DFT results

* reaction MoO2I2(g) + 2 NH3(g) → Mo(s) + N2(g) + 2 H2O(g) + 2 HI(g): ωB97M-V with measured sublimation enthalpies (remark: this method missed its lab check) 298 K reaction enthalpy -0.07 eV